DFT results

the aqueous-phase reaction of HF plus H3O⁺ with the tin silicate model cluster Sn(OH)3–OSi(OH)3 that breaks the Sn–O bond (route starting with metal binding of the new group, in 1 M pre-associated etchant with 3 extra explicit solvent waters) was studied in r2SCAN-D4/SMD//B3LYP-D4 (remark: this method missed its lab check; includes the metal's uptake of water; the metal may hold too few waters; forms with a further bridge, which can be much lower, were left out), where its G_rel of the reactant complex (RC) at 25 °C, with the infinitely separated reactants set to zero equals -61.7 kJ/mol, its relative Gibbs energy of TS1 (Sn-F formation, 25 °C, separated reactants taken as zero) equals -23.0 kJ/mol, its Gibbs free energy of the first intermediate (bond intact, new non-water ligand on the metal) relative to the separated reactants at 25 °C equals -95.9 kJ/mol, its relative free energy of the bond-intact second intermediate bearing a new non-aqua ligand on the metal (25 °C, sum of isolated reactants set to zero) equals -67.2 kJ/mol, its Gibbs free energy of TS3 (Sn-O bond cleavage) relative to the separated reactants at 25 °C equals -29.7 kJ/mol and its product-complex free energy at 25 °C, referenced to the free reactants equals -70.6 kJ/mol.

A Mo-on-C substitution in 4H-silicon carbide (polytype 4H, h site, charge q = +2, relaxed off-site into a configuration resembling Mo_i–V_C, free-carrier scattering omitted, directional average) was studied in PBEsol (partly with r2SCAN force constants) + T-matrix and Boltzmann transport (remark: the same calculation in r2SCAN missed its lab check on dopants that give free carriers; the defect's scattering is probably a little low; from a small supercell, whose images affect the defect strongly), where its defect density threshold for 10% suppression of κph at T = 300 K equals 1.6e+18 cm^-3 and its defect density threshold for 50% suppression of κph at T = 300 K equals 2.2e+19 cm^-3.

Within HSE, Ge:ZrO2, tetragonal P42/nmc, 12.5% cation-site substitution, dopants ordered into adjacent cation planes in turn perpendicular to the polar-phase b axis (Zr28Ge4O64 cell at its equilibrium lattice parameters) (remark: not checked against measurements) is found to have an ε∞ (mean) of 4.65.

A Pt atom (bonded to 4 C, and to Si of the surface) of intact adsorbed Pt(MeCp)Me3 on bare Si(100) slab with p(2×2) dimer buckling (0.85 nm⁻² coverage) was studied in r2SCAN on r2SCAN+rVV10 geometries (remark: partly dissociated, with a bond stretched by over 18%; at best metastable, as a reacted form is lower; less sure, as electrons probably drifted into a level that the hole pulls down), where its Pt Bader charge (core-hole state, incl. hole charge) equals 0.19 e and its gain in QTAIM electron population of the adsorbate due to the core hole (exaggerates the charge transfer) equals 0.45.

B on N's site in YAl3N4 in Cm (an ordered alloy, on the 2a site with 2 Al + 2 Y neighbours at a mean 1.99 Å) was studied in r²SCAN (remark: may be far off, from a poor partition), where its Bader charge on B for defect charge state q = +5 equals 2.11 e, its Bader charge on B for defect charge state q = +4 equals 1.91 e, its Bader charge on B for defect charge state q = +2 equals 0.51 e, its Bader charge on B for defect charge state q = +1 equals -0.06 e, its Bader charge on B for defect charge state q = 0 equals -0.40 e and its Bader charge on B for defect charge state q = -1 equals -0.93 e.

the gas-phase dissociation NbMe5⁻ → NbMe4⁻ + CH3 was studied in ωB97M-V//ωB97X-D3(BJ) (remark: not checked against measurements), where its ΔE of dissociation at 0 K equals 2.08 eV.

Within ωB97M-V/C-PCM//B3LYP-D4, the aqueous cleavage of the Si-O bond of SiF3-OAs(OH)2 (a cluster model of arsenic-doped oxide) by acid hydrolysis with H3O⁺ (with 3 extra explicit water molecules and 1 M etchant, via an associative route) (remark: this method missed its lab check; probably too high, as the hydronium must stay beside the bond) is found to have a Gibbs free energy change at 25 °C on going from the separated reactants to transition state 4 (breaking of the Si-O bond) of 72.7 kJ/mol and a product-complex free energy at 25 °C, referenced to the free reactants of 46.5 kJ/mol.

An In-on-B substitution in c-boron arsenide (chemical potentials referenced to the elemental phases) was studied in HSE (remark: not checked against measurements), where its defect formation energy at mid-gap equals 3.04 eV, its defect charge state q (EF at midgap) equals 0.00 e and its charge-state 0 formation energy (EF at the VB maximum) equals 3.04 eV.

Within r2SCAN ΔSCF on HSE06 geometries, an Al atom (bonded to 6 O at 1.80 to 2.19 Å; 2.0 Å into the amorphous Al2O3 from the interface) in a stack of overlayer of Al2O3 on (001)-oriented GaAs terminated by gallium atoms (remark: atoms' shifts narrowly missed their lab check; one small model of the interface; the frozen core made Al's shifts 12% off in test molecules) is found to have an Al 2p binding energy shift relative to the average inside the amorphous Al2O3 of -1.00 eV.

the vapor-phase conversion of CuCl and SiH(CH3)3 into CuH and SiCl(CH3)3 by exchange of ligands was studied in CCSD(T)//ωB97X-D3(BJ) (remark: not checked against measurements; the saddle lies below the separated products; its basis overbinds saddles with such heavy atoms, so the barrier is probably too low), where its activation enthalpy at 298 K relative to the separated reactants on the singlet surface equals -20.6 kJ/mol.

An O atom (neighbours Zn at 1.93 Å (which has 4 O), In at 2.09 Å (5 O), In at 2.14 Å (6 O); 2.01 Å from the defect) at an O vacancy (charge +2; the missing O was bonded to 2 In and 2 Zn; nearest metals Zn at 1.8 Å, In at 2.3 Å, Zn at 2.9 Å, In at 2.9 Å and Zn at 3.2 Å) in amorphous InGaZnO_x (In/Ga/Zn molar ratio 2/1/2) (broadened by 1 eV, energy scale aligned to the experimental peak of ZnO) was studied in r2SCAN with half a core hole (remark: such values missed their lab check; a learned potential made the glass), where its energy position of peak 5 of 6 in the O K-edge X-ray absorption near-edge structure equals 542.7 eV and its energy position of peak 6 of 6 in the O K-edge X-ray absorption near-edge structure equals 546.6 eV.

orthorhombic titanium disilicide in Cmcm, #63 (Si-rich by 0.2 at.%) was studied in RPBE + dilute-defect thermodynamics (remark: the same calculation in r2SCAN missed its lab check on diffusion in compounds), where its effective activation energy for Si vacancy-mediated diffusion along the a axis at 300 °C (formation + migration) equals 2.01 eV and its effective diffusion activation energy Ea at 300 °C, Si self-interstitial mechanism, a direction, sum of formation and migration energies equals 4.36 eV.